## Pd in place of one Mo atom 2.4 Å below the Si-terminated hexagonal MoSi2(10-11) surface
RPBE on rescaled rev-vdW-DF2 geometries results
remark: the same calculation in rev-vdW-DF2 missed its lab check on pure metals
substitution energy (Pd taken from solid Pd, Mo returned to solid Mo): 0.73 eV
segregation energy (from the like site 4.6 Å deep, negative if this site is favored): -0.64 eV

## H in place of one Ru atom 3.0 Å below the Ru(10-10) surface, H sits at the side of the vacancy, whose formation is included
rev-vdW-DF2 results
remark: this method missed its lab check on pure metals
substitution energy (H taken from gaseous ½ H2, Ru returned to solid Ru): 2.55 eV
segregation energy (from the like site 4.6 Å deep, negative if this site is favored): -0.01 eV